Calculated properties

We ran r2SCAN on the (010) surface plane of Pb4SnSe2Te3 (Imm2) (9.5 Å film) and found that its surface energy σ is 0.2 J/m^2.

When the (001) surface plane of ScAgTe2 (P-421m) (9.1 Å film) is calculated with r2SCAN, the surface energy σ is 0.3 J/m^2.

When the (100) surface plane of Mn3Co4Ga (I4/mmm) (6.0 Å film) is calculated with HSE06 (remark: doubtful: it includes the strain energy of another functional's geometry), the surface energy σ is 1.3 J/m^2.

We ran PBEsol on the (110) surface plane of RuPdP (F-43m) (3.9 Å film) and found that its surface energy σ is 1.9 J/m^2.

When the (001) surface plane of TiW2 (I4/mmm) (9.5 Å film) is calculated with MACE-MPA-0 (machine-learned potential), the surface energy σ is 4.4 J/m^2.

We ran MACE-MPA-0 (machine-learned potential) on the (010) surface of Hg3ZnS4 (Cm) (4.0 Å film) and found that its surface energy σ is 0.1 J/m^2.

When the (001) surface plane of Sc5Co2 (C2/c) (9.5 Å film) is calculated with LDA (remark: doubtful: it includes the strain energy of another functional's geometry), the surface energy σ is 1.6 J/m^2.

When the (001) surface of Na3Ca2BiO6 (Fddd) (10.0 Å film) is calculated with LDA (remark: doubtful: it includes the strain energy of another functional's geometry), the surface energy σ is 1.2 J/m^2.

When the (010) surface plane of orthorhombic MnNiGe (7.3 Å film) is calculated with r2SCAN, the surface energy σ is 1.7 J/m^2.

We ran PBEsol on the (110) surface plane of RhAuGa3 (C2/m) (13.1 Å film) (remark: doubtful: the cells may differ in a second way, such as a distortion that only some of them made, so their differences needn't come from the stated change) and found that its surface energy σ is 0.9 J/m^2.

When the (11-20) surface plane of Ru5Rh (P-6m2) (8.1 Å film) is calculated with PBEsol, the surface energy σ is 3.7 J/m^2.

When the (100) surface plane of NdAuSb2 (P4/nmm) (6.6 Å film) is calculated with PET-OMat-S (machine-learned potential), the surface energy σ is 0.7 J/m^2.

We ran r2SCAN on the (001) surface plane of Ti6CrGa5 (Immm) (18.0 Å film) and found that its surface energy σ is 1.6 J/m^2.

When the (010) surface plane of InAl2B2As5 (Cm) (5.6 Å film) is calculated with PBEsol, the surface energy σ is 0.8 J/m^2.

We ran WC on the (11-20) surface of V3Ru4Zn (R-3m) (10.5 Å film) (remark: doubtful: it includes the strain energy of another functional's geometry) and found that its surface energy σ is 2.9 J/m^2.

We ran HSE06 on the (100) surface plane of Co2Cu5 (C2/m) (8.2 Å film) (remark: doubtful: it includes the strain energy of another functional's geometry) and found that its surface energy σ is 1.5 J/m^2.